DFT results

[PBEsol on r2SCAN+rVV10 geometries] free-standing GeO₂(110) (α-PbO₂-type parent phase, Pbcn, No. 60, thickness of 4 cation layers), orientation given for a 4.3 × 5.3 × 4.8 Å bulk cell, each surface carrying 2 adsorbed H₂O per 33 Å² (remark: not checked against measurements): formation energy from bulk rutile (P42/mnm) and free H₂O molecules at 0 K = -41.7 meV per cation, bulk energy of the corresponding polymorph with respect to rutile (P42/mnm) = 98.0 meV per cation